Q: What does HSE give for Ni2Cu7(10-10) (P-31m) (7.5 Å thick film)?
A: The work function is 4.01 eV.

Q: What does GGA-PBEsol give for a S_O center (site 3 of 4) in Ba2ZnO3 (C2/c) (1 of 12 replaced)?
A: The substitution energy is 1.88 eV.

Task: estimate the rVV10 result for a nanosheet of HfVS2TeSe (remark: doubtful: it includes the strain energy of another functional's geometry).
Answer: energy of mixing from HfVS2Te2 and HfVS2Se2 as such sheets 0.315 meV/atom

Task: estimate the HSE result for a Ni_Pt center in CaPtGe (Imm2) (1 of 8 replaced).
Answer: density of states within about 0.4 eV of the Fermi level 0.309 states/eV per atom

Task: estimate the HSE result for La2FeCoO6(11-20) (R-3) (5.4 Å thick film).
Answer: largest spin moment on one atom 3.913 μB

Q: What does BLYP give for the (10-10) surface of La4Au2Ag3 (P-3m1) (8.8 Å film) (remark: doubtful: it includes the strain energy of another functional's geometry)?
A: The surface energy is 0.73 J/m2.

Task: estimate the r²SCAN result for a Cu_Zn center in MgHgZn2Se4 (I-42m) (1 of 8 replaced).
Answer: calculated widest gap near the Fermi level 1.181 eV and calculated gap between filled and empty levels 0.000 eV

Task: estimate the PBEsol+DMFT result for MnRuCoGa (F-43m).
Answer: largest lasting moment of a d shell in the paramagnet 3.122 μB and largest instantaneous moment of a d shell 3.382 μB

Task: estimate the GGA-PBEsol result for LuCuO2(11-20) (R-3m) (6.8 Å thick film).
Answer: electron affinity 2.24 eV

Task: estimate the r²SCAN result for MgTi5Ni6 (C2/m).
Answer: lattice constant a 7.408 Å, lattice constant b 12.65 Å and lattice constant c 4.223 Å

Q: What does GGA-PBEsol give for Au substituting for Ag (next to 6 Ag and 6 Co) in Co5Ag3 (P1) (1 in 12)?
A: The substitution energy is -0.34 eV.

Task: estimate the r²SCAN+D3(BJ) result for a Mg_i⁰ center in CaMg2S3 (P-3m1) (24 atoms/cell) (remark: doubtful: the moment doesn't fit the electron count, so bands are partly filled on this k-mesh).
Answer: net spin moment of the cell 1.777 μB and largest spin moment on one atom 0.132 μB

Task: estimate the GGA-PBEsol result for a Vac_Ba⁰ center (site 1 of 2) in Ba3Ru2NiO9 (P-3m1) (supercell size: 30 atoms, reference: pure elements) (remark: not the ground state; doubtful: a reported test of magnetic order or of stability may not show what is said of it).
Answer: defect formation energy 6.29 eV

Task: estimate the optPBE-vdW result for a Vac_Sc⁰ center in ScPd2Ag (P4/mmm) (32 atoms/cell).
Answer: density of states within about 0.4 eV of the Fermi level 0.177 states/eV per atom

Task: estimate the r²SCAN result for the (10-10) surface of CrNi5 (P-62m) (3.7 Å film) (remark: doubtful).
Answer: surface energy 2.47 J/m2

Task: estimate the r²SCAN result for Ta4V2C3 (P3m1).
Answer: lattice constant a 3.049 Å and lattice constant c 14.38 Å